Computed values

Within rMS-RPBEl, Ta₂TiSi₂C₅ (space group P3m1, trigonal) (-1.5% biaxial strain in the (11-20) plane) is found to have a density of states within about 0.2 eV of the Fermi energy of 0.280 states/eV per atom.
Within HSE06 hybrid DFT, Sn₂Ge₂RuP₄ (space group P1, triclinic) is found to have a V/N of 19.9 Å³/atom.
CdZnS2 (space group R3m) (-1.6% uniaxial strain along [0001]) was studied in r2SCAN0, where its calculated lowest direct band-gap energy E_dir equals 3.459 eV.
Within r2SCAN meta-GGA, L10 VIr (+1% biaxial strain in the (100) plane, other dimensions held) is found to have a calculated band gap of 0.00 eV.
Within DFT (PBEsol), K5AuSb2 (space group R-3m) (remark: doubtful) is found to have a directionally averaged hole effective mass (harmonic mean) of 0.862 m_e.
Cu2O (space group Pn-3m) (+1.5% uniaxial strain along [111]) was studied in rigid-ion Morse (force field), where its strain energy equals 0.487 meV atom⁻¹ and its longitudinal stress in uniaxial tension (+) or compression (−) equals 0.795 GPa.
Y₃NiCu₂Al₃ (space group P6̄2m, hexagonal) was studied in MACE-MPA-0 (machine-learned potential), where its arithmetic mean of the Voigt and Reuss shear moduli equals 41.50 GPa, its Hill Young's modulus EH equals 105.6 GPa, its C11 equals 125.4 GPa, its C12 equals 41.61 GPa, its C13 equals 63.89 GPa and its C33 equals 105.8 GPa.
HgMnSSe (space group Cm, monoclinic) was studied in PET-OMat-S (machine-learned potential) (remark: not the ground state), where its bulk modulus K equals 50 GPa.
Within HSE06 hybrid DFT, WC-type TaC (space group P-6m2) (+1.12% shear strain between [11-20] and [1-100]) is found to have a density of states within about 0.2 eV of the Fermi energy of 0.659 states/eV per atom, a Fermi-surface average of vF of 4.433 10⁵ m/s, a strain energy of 0.878 meV atom⁻¹ and a shearing stress of 2.188 GPa.
Within DFT (PBEsol), AgLaY (space group Cmcm, orthorhombic) (on the lattice of MgLaY) is found to have a bulk resistivity at room temperature of 95.7 μΩ cm.
Within r2SCAN+SOC, Ti₃Si₂ (space group P4/mbm, tetragonal) is found to have an enthalpy of formation of -0.81 eV per atom.
YPtGe (space group P63mc) was studied in rev-vdW-DF2, where its density of states within about 0.2 eV of the Fermi energy equals 0.565 states/eV per atom.
Fr₃HBrCl (space group C2/m, monoclinic) was studied in rMS-RPBEl, where its enthalpy of formation equals -1.24 eV per atom.
Within r2SCAN meta-GGA, lanthanum indate (LaInO₃) (space group P2₁/m, monoclinic) is found to have a calculated band gap of 2.88 eV.
Mo₂O₂IBr₃ (space group P1, triclinic) was studied in PBEsol+SOC (remark: doubtful), where its total magnetic moment per atom equals 0.26 μB/atom.
YCd₂SbO₆ (space group R3, rhombohedral) was studied in SevenNet-0 (machine-learned potential), where its C44 equals 63.39 GPa, its Poisson's ratio (Hill) equals 0.321, its polycrystalline longitudinal sound velocity equals 5.869 km s⁻¹, its polycrystalline transverse sound velocity equals 3.011 km s⁻¹ and its elastic-constant Debye temperature TD equals 419.7 K.